compound	symmetry	system	method	calculated smallest direct gap [eV]
(100)-oriented NaBGeO4 surface	No. 82	7.2 Å thick film	DFT-HSE06	4.527